Q: What does PET-OMat-S (machine-learned potential) give for RuCu3Al5 [I-4m2] (-1.2% uniaxial strain along [100])?
A: The volume is 16 Å³ per atom.

Task: estimate the r2SCAN result for MgZr2Mo [P4/mmm, tetragonal] (uniaxial [001] strain of +1.5%).
Answer: volume 21 Å³ per atom

Task: estimate the rigid-ion Morse (force field) result for ordered Sr0.75Ca0.25O [Pm-3m, cubic].
Answer: volume 16 Å³ per atom

Q: What does PBEsol give for MnCo5Zn6 [Cmmm, orthorhombic]?
A: The volume is 12 Å³ per atom.